Q: What does transition-state theory on rev-vdW-DF2//r2SCAN+rVV10 (no better than guessing on published processes) give for the initial uptake of bis(cyclopentadienyl)dihydridomolybdenum after the inhibitor acetylacetone (enol) (100 Pa; a full layer wherever it stays) on pristine Mo(110) compared with an amorphous Si₃N₄ surface carrying 4.3 NH₂ and 4.3 NH groups per nm² (gas-phase precursor at a pressure of 10 Pa) (remark: this method missed its lab check on sticking probabilities; first steps on ideal surfaces, not a film's selectivity; one patch of a glass that a learned potential made; the slab has a lower form; this approach missed its lab check on selectivity; uptake on Mo(110) may be too high)?
A: The log10(R_Mo(110)/R_Si₃N₄) for uptake at 150 °C is -20.8, the log10(R_Mo(110)/R_Si₃N₄) for uptake at 250 °C is -16.8 and the log10(R_Mo(110)/R_Si₃N₄) for uptake at 350 °C is -14.0.